| Formula | Space group | Case | Functional | Remark | Result |
|---|---|---|---|---|---|
| Cd2HgZnSe4 | Cm | -1.6% (001) biaxial strain | B3PW91 | - | calculated bandgap energy 1.40 eV |
| Sr2Ca4TeS5 | C2 | - | optB86b-vdW | doubtful: it includes the strain energy of another functional's geometry | formation energy per atom -2.22 eV atom⁻¹ |
| LaTa2Ru3 | P4/mmm | - | HISS | - | calculated bandgap energy 0.00 eV |
| Ti2S2SeTe | P3m1 | constrained to the Zr2S2SeTe lattice | r2SCAN+rVV10 | - | lowest q = 0 optical phonon frequency ν_opt (minus sign if imaginary) -76.50 1/cm |
| In3Al2SbAs4 | R3m | - | PET-MAD-S 1.6 (machine-learned potential) | - | B0 58 GPa |
| YScCuIn | F-43m | - | HSE06 hybrid DFT | - | calculated bandgap energy 0.00 eV |
| Ni4AuCuSn2 | Amm2 | - | SOGGA | - | formation energy per atom -0.18 eV atom⁻¹ |
| BaSr3S4 | Cmmm | - | GGA-PBEsol | - | static dielectric constant ε0 12.5 |
| ordered Mg0.8Zn0.2O | I4/mmm | P = 3 GPa | PET-OMat-S (machine-learned potential) | - | mean atomic volume 9.6 Å^3/atom |
| CsLaSe2O8 | P-3m1 | - | GGA-PBEsol | - | static dielectric constant ε0 8.3 |
| LuTi2Ga4 | I4/mmm | +3.6% axial strain along [001] at fixed cross-section | HSE06 hybrid DFT | - | calculated bandgap energy 0.00 eV |
| Na2SnGeCl6 | R3 | on the lattice of Na2SnGeBr6 | r2SCAN meta-GGA | without LO-TO splitting | highest Γ-point phonon frequency 307 1/cm |
| HfRu2B2 | I4/mmm | - | HSE06 hybrid DFT | - | mean atomic volume 12.0 Å^3/atom |
| NbNi2 | P6/mmm | - | RPA@r2SCAN | - | formation energy per atom -0.09 eV atom⁻¹ |
| SrYAuSTe2 | Cmcm | constrained to the SrLaAuSTe2 lattice | HSE06 hybrid DFT | - | calculated bandgap energy 1.61 eV |
| In2Al2PBi3 | P3m1 | - | HSE06 hybrid DFT | - | mean atomic volume 31.8 Å^3/atom |